{"compound": "GeNiSi", "space_group": "F-43m", "system": "(110) surface, 5.9 Å film", "method": "PBE", "electron work function [eV]": 4.83}
{"compound": "Ta2Te", "space_group": "P4/nmm", "system": "sheet, 1 layer", "method": "rev-vdW-DF2", "electron work function [eV]": 4.08}
{"compound": "InGaO₃", "space_group": "R3̄, #148", "system": "(0001) surface, 14.1 Å thick film", "method": "PBEsol", "specific surface energy [J m⁻²]": 1.19}
{"compound": "InGaPAs", "system": "(11-20) film, about 8 Å thick (on the ordered crystal's own axes)", "method": "HSE06@PBE", "theoretical direct gap E_g,dir [eV]": 2.086}
{"compound": "SnGe₂S₂Se₃Te", "system": "atomically thin sheet", "method": "HSE06", "theoretical energy gap [eV]": 0.00}
{"compound": "MgZn₂SeTe₂", "space_group": "Imm2, #44", "method": "PBEsol", "a-axis length [Å]": 4.253, "b-axis lattice constant [Å]": 4.287, "unit-cell edge length c [Å]": 18.12, "density [g/cc]": 4.919, "mean distance to the closest neighbouring atom [Å]": 2.574, "separation of the closest pair of atoms [Å]": 2.504}
{"compound": "Fe₃Co", "space_group": "Pmma, #51", "system": "(100) surface, 5.9 Å thick film", "method": "LDA", "magnetic moment per atom [μ_B/atom]": 2.38}
{"compound": "Ni₃Cu₂Al₅", "space_group": "P4/mmm, #123", "system": "(110) surface, 4.1 Å thick film", "method": "PET-OMat-S (machine-learned potential)", "specific surface energy [J m⁻²]": 1.35}
{"compound": "Ga₂AlAs₃", "space_group": "P1, #1", "system": "neutral As-on-Al antisite (site 2 of 2), 24 atoms per supercell, pure elements as reference", "method": "PBE", "remark": "doubtful", "E_f [eV]": 2.11}
{"compound": "ordered GaSe₀.₅S₀.₅", "system": "neutral S-on-Se antisite in a sheet, 48 atoms per supercell, pure elements as reference", "method": "AM05", "remark": "doubtful: it includes the strain energy of another functional's geometry", "E_f [eV]": -0.08}
{"compound": "Fe₃Ni₂", "system": "(001) slab, thickness ≈ 13 Å, indexed as {100} in the underlying tetragonal cell", "method": "PBE", "density of states within about 0.2 eV of the Fermi energy [states/eV per atom]": 0.921, "spin polarization near the Fermi level [%]": -51.20, "maximum site-projected spin moment [μB]": 2.604}
{"compound": "ordered In₀.₇₅Ga₀.₂₅Te", "space_group": "I4̄2m, #121", "system": "(100) surface, 12.3 Å thick film", "method": "PBE", "electron affinity (EA) [eV]": 4.35}